{"compound": "B2 AuMg", "system": "-3% biaxial strain in the (111) plane", "method": "WC", "density of states within about 0.2 eV of the Fermi level [states/eV per atom]": 0.284, "mean Fermi velocity [10⁵ m/s]": 13.37}